Calculated properties

DFT-PBEsol gives monoclinic GaInO₃ (space group C2/m) (remark: doubtful) a hole mass (harmonic mean over directions) of 1.874 m_e.